Simulation summary

Crystal; System; Theory; Remark; Result
Ga dangling bond back-bonded to three As atoms near the HfO2/GaAs(110) interface; 0.9 Å into the GaAs from interface 1, its upper (110) face against HfO2; HISS; "one site in one model; the same calculation in HSE06 failed its lab check on Si and SiC"; "transition level above valence band of GaAs (+1/0) 1.22 eV; transition level above valence band of GaAs (0/-1) 1.36 eV"
Ga on As's site near the interface of pseudomorphic Al0.25Ga0.75As on GaAs(001); in the Al0.25Ga0.75As, 4.9 Å away from interface 1, site bonded to 1 aluminum and 3 gallium atoms; DFT (r2SCAN); "one site in one model; the same calculation in HSE06 missed its lab check"; "transition level above valence band of GaAs (0/-1) 0.19 eV; transition level above valence band of GaAs (-1/-2) 0.55 eV"